Computed values

Pb2Hg3Se5 (R3m) | r2SCANh | calculated lowest direct bandgap: 0.645 eV
Zn5S4Te (R3m) | GW (G₀W₀@r2SCAN) | calculated bandgap energy: 1.41 eV
Pb4SSeTe2 (Pm) | r2SCAN+rVV10 | min. optical phonon freq. at Γ (imag. as negative): 20.93 cm-1
BeSe (P42/mnm), under uniaxial strain of +2% in the [001] direction, other dimensions fixed | HSE06 | calculated lowest direct bandgap: 4.090 eV | energy difference ΔE with respect to the unstrained lattice: 3.410 meV atom⁻¹ | uniaxial stress σ (positive in tension): 3.106 GPa; vs measured: unstrained BeSe (zincblende, F-43m): smallest direct gap = 5.5 eV (direct gap at zone centre)
Nb3B4 (Immm) | PET-OMAD-S (machine-learned potential) (remark: without LO-TO splitting) | highest optical phonon frequency at Γ: 724 cm-1
MgZr3N (Pmmm), -1.2% biaxial strain in the (100) plane | r2SCAN | N(E) within ~0.2 eV of EF: 0.484 states/eV per atom | energy difference ΔE with respect to the unstrained lattice: 4.317 meV atom⁻¹ | mean in-plane stress (negative in compression): -3.085 GPa
AlGaAsSb (Pmm2), under an applied pressure of 4.5 GPa | HSE06 | calculated bandgap energy: 0.96 eV
Cd2ZnPd3Mg3Ba3 (Cm) | AM05 | N(E) within ~0.4 eV of EF: 0.562 states/eV per atom
AlBP2 (R3m) | r2SCAN | min. optical phonon freq. at Γ (imag. as negative): 145.6 cm-1 | Tr(κL)/3 at 300 K: 62.00 W/m-K | phonon thermal conductivity κph in the plane normal to c at 300 K: 59.94 W/m-K | c-axis lattice thermal conductivity at 300 K: 66.12 W/m-K | lattice thermal conductivity (κxx + κyy + κzz)/3 at 300 K with one isotope per element: 62.90 W/m-K
HfYSb (P4/nmm) | optB88-vdW | N(E) within ~0.2 eV of EF: 0.823 states/eV per atom
Al5Rh3 (P4mm) | r2SCAN+SOC | N(E) within ~0.2 eV of EF: 0.431 states/eV per atom
In3AsSb2 (Imm2) | mBJ | calculated lowest direct bandgap: 0.216 eV